crystal	case	method	Zn-O(carboxy) bond length [Å]	shortest Zn–OH2 bond length [Å]	max. zinc–water bond length r(Zn–O_w) [Å]
[Zn(C2H3O2)(H2O)5]+ (solvent: water)	octahedral, singlet, ligand bound by 1 carboxyl O; ligand, in any protonation state: acetate	B3LYP-D4/C-PCM with no outer waters	2.045	2.119	2.165